Within DFT (LDA), MnPtO4 (manganese platinum oxide) (space group P-1, no. 2) (remark: doubtful: it includes the strain energy of another functional's geometry) is found to have an enthalpy of formation of -1.28 eV per atom.